{"compound": "CdTe", "space_group": "F-43m", "system": "strained along the (100) plane normal, no lateral cell relaxation", "method": "DFT (r2SCAN)", "remark": "not checked against measurements; in r2SCAN an instability sets in before the peak", "ideal strength in uniaxial strain (first peak of the true stress) [GPa]": 11.8, "engineering tensile strain at the peak stress [%]": 48, "ratio of the ideal strength to the longitudinal modulus": 0.228}
{"compound": "NbN", "space_group": "Fm-3m", "system": "strained along the (110) plane normal, no lateral cell relaxation", "method": "DFT-PBEsol", "remark": "not checked against measurements; in r2SCAN the structure is unstable, or nearly so, even before it's strained; earlier instabilities weren't tested", "ideal strength in uniaxial strain (first peak of the true stress) [GPa]": 51.4, "engineering tensile strain at the peak stress [%]": 33}